First-principles data

Formula; Space group; System; lab value; Functional; Remark; Result
YSi3; I4/mmm; Gd substituting for Y (site 1 of 2), 1 in 8; -; GGA-PBEsol; -; substitution energy E_sub -0.13 eV
SrSbS2I(110); P21/m; 4.2 Å thick film; -; GGA-PBEsol; -; γ_surf 0.17 J/m2
La2Zn3Ga4Sn; C222; Lu substituting for La, 1 in 6; -; r²SCAN; -; DOS within ~0.4 eV of EF 0.274 states/eV per atom
Zn2HgS3; P21; -; -; LDA; doubtful: it includes the strain energy of another functional's geometry; formation enthalpy -0.68 eV/atom
Cr3N2; C2/m; P_N defect (site 2 of 3), 1 in every 18 substituted; -; r²SCAN; doubtful; "spin polarization near EF 8.46 %; M_tot per cell 20.69 Bohr magnetons; largest single-site spin moment (m_max) 2.420 Bohr magnetons"
BeNaP(100); P4/nmm; 5.6 Å thick film; -; r2SCAN+D4; -; electron affinity χ 2.81 eV
CoTiSi; P-62m; Cd_Co defect, 1 in every 9 substituted; -; GGA-PBEsol; -; DOS within ~0.4 eV of EF 0.716 states/eV per atom
CoCaS2O8; C2/m; -; -; r²SCAN; -; "lattice constant a 7.987 Å; b-axis lattice constant 5.239 Å; lattice parameter c 7.073 Å"
zincblende InN; -; -; band gap 0.61 eV (zincblende, direct); HSE03; -; "computed max. energy gap near EF 0.342 eV; computed E_LUMO − E_HOMO 0.342 eV"
MgCaS2; -; film, in (001) orientation,, film thickness ~8 Å, plane indexed on the ordered lattice, Cd replacing the outermost Mg atoms; -; HISS; -; ionization potential 6.07 eV
Rh4Ir5; I4/mmm; -; -; HLE17; -; DOS within ~0.2 eV of EF 1.228 states/eV per atom
MnRb2Se2; Ibam; Cu_Mn defect, 1 in every 6 substituted; -; HSE; not the ground state; "computed max. energy gap near EF 1.928 eV; computed E_LUMO − E_HOMO 0.587 eV; M_tot per cell 24 Bohr magnetons; largest single-site spin moment (m_max) 4.517 Bohr magnetons"
AlCu5P; P4/mmm; neutral Va_Al defect, 28 atoms/cell; -; HSE12s; -; DOS within ~0.4 eV of EF 0.236 states/eV per atom
Pd6CuIn5; C2/m; neutral Cu-on-In antisite (site 1 of 3), 24-atom cell, from the pure elements; -; HSE; doubtful: it includes the strain energy of another functional's geometry; formation energy 0.86 eV
Cr2Mg2O7; C2/m; -; -; PET-OMat-S (machine-learned potential); without LO-TO splitting; ω_max(Γ) 786 1/cm
RbAu3Si; R3m; (11-20) surface, 17.0 Å film; -; HSE; -; computed band-gap energy 0.00 eV
In2MgP2(10-10); P63/mmc; 10.2 Å thick film; -; r²SCAN; -; work function Φ 4.97 eV
Ni12VSb3; P4/mmm; -; -; r²SCAN; -; "lattice constant a 3.658 Å; lattice parameter c 14.54 Å"
Sr2SbBr; I41/amd; -; -; vdW-DF2; -; computed band-gap energy 0.98 eV
ordered W0.5Mo0.5GeSi; Amm2; -; -; PET-MAD-S 1.6 (machine-learned potential); -; "GH 153.3 GPa; Hill-averaged Young's modulus 359.8 GPa; ν (Hill average) 0.174; polycrystalline longitudinal elastic wave velocity vl 6.421 km s⁻¹; vt (polycrystal) 4.035 km s⁻¹; θD^el 546.8 K"
ordered In0.2Ga0.2Al0.6Sb(010); Cm; 4.4 Å thick film; -; HSE03; -; ionization potential 5.34 eV
NiIrY2; Fm-3m; -; -; MACE-MPA-0 (machine-learned potential); -; formation enthalpy -0.62 eV/atom
TiGdO3(001); Pnma; 5.3 Å thick film; -; GGA-PBEsol; -; work function Φ 2.89 eV
ordered Al2Te1.5S0.5Se; Cm; -; -; PET-MAD-S 1.6 (machine-learned potential); -; "vt (polycrystal) 1.670 km s⁻¹; θD^el 175.4 K"